DFT results

| compound | space group | functional | hole effective mass (harmonic mean over directions) [m0] |
|---|---|---|---|
| Zn6TeS5 | P31m | MN15-L | 0.481 |